First-principles data

Within r2SCAN, calcio-olivine (Ca2SiO4) is found to have a mean coefficient of linear thermal expansion at 100 K of 2.8 ppm/K, a mean coefficient of linear thermal expansion at 200 K of 6.4 ppm/K, a mean coefficient of linear thermal expansion at 300 K of 8.0 ppm/K, a mean coefficient of linear thermal expansion at 400 K of 8.8 ppm/K, a mean coefficient of linear thermal expansion at 500 K of 9.3 ppm/K and a mean coefficient of linear thermal expansion at 700 K of 9.7 ppm/K. When Ca2SiO4 (β, P21/c) is measured, the linear thermal expansion coefficient is 14.4 10⁻⁶/K (298 to 1273 K).
Within HSE06, trigonal LaRuSbO6 (P312) is found to have a calculated band gap Eg of 1.99 eV.